We ran DFT-PBEsol on KLiBe2As2 in P-3m1 and found that its elastic Debye temperature is 388.8 K.
We ran r2SCAN+SOC on A15 V3Al and found that its magnetic moment is 0.4 μB per atom.
We ran GFN1-xTB (tight binding) on ordered In0.6Al0.4P0.6As0.4 in R3m (at a pressure of 1.5 GPa) and found that its volume is 24 Å³ per atom.
We ran DFT-r2SCAN on Y4NbV3Si4 in I-42m (remark: doubtful) and found that its formation energy is -0.7 eV per atom.